Simulation summary

amorphous Si3N4 with 4.3 NH2/nm² and 4.3 NH/nm², gain peak (mostly the rock of CH3 bonded to N) in the infrared difference spectrum (after less before, reacting groups only, field normal to the surface, 20 cm-1 line width) of the step N-H* + Hf(NMe2)4 → N-Hf(NMe2)3* + HNMe2, 1.2 nm² per periodic cell | r2SCAN+rVV10 (remark: not checked against measurements; one small patch, and a learned potential made the glass; the product may have lower forms) | infrared intensity gained (per cell, as that of one line of the same height) 17 km/mol
(101) surface of α-cristobalite SiO2 with 4.9 Q³ silanols/nm², gain peak (mostly the O-H stretch of hydrogen-bonded OH bonded to Si; the higher in wavenumber of 2 such) in the infrared difference spectrum (after less before, reacting groups only, field normal to the surface, 20 cm-1 line width) of the step O-HfCl3* + glycol → O-HfCl2(OCH2CH2OH)* + HCl (earlier: HfCl4 binds at O-H and loses Cl as HCl), 1.6 nm² per periodic cell | r2SCAN+rVV10 (remark: not checked against measurements; the product may have lower forms) | infrared intensity gained (per cell, as that of one line of the same height) 170 km/mol
Si(110) slab with H atoms on the remaining surface sites, gain peak (mostly the antisymmetric deformation of CH3 bonded to Si) in the infrared difference spectrum (after less before, reacting groups only, field normal to the surface, 20 cm-1 line width) of the step SiH3CH3(g) → SiH3* + CH3* (at two bonded surface atoms (bare Si and bare Si)), 1.3 nm² per periodic cell | r2SCAN+rVV10 (remark: not checked against measurements; the product may have lower forms) | infrared intensity gained (per cell, as that of one line of the same height) 1.1 km/mol
hydroxylated monoclinic HfO2(-111) slab carrying 2.3 bridging and 2.3 terminal OH groups per square nanometer, gain peak (mostly the bend of CH bonded to two C and Hf; the 3rd highest in wavenumber of 4 such) in the infrared difference spectrum (after less before, reacting groups only, field normal to the surface, 20 cm-1 line width) of the step O-H* + HfCp2Cl2 → O-Hf(C5H5)2Cl* + HCl, 1.3 nm² per periodic cell | r2SCAN+rVV10 (remark: not checked against measurements; other bonds also changed, which the equation doesn't show; the product may have lower forms) | infrared intensity gained (per cell, as that of one line of the same height) 1.0 km/mol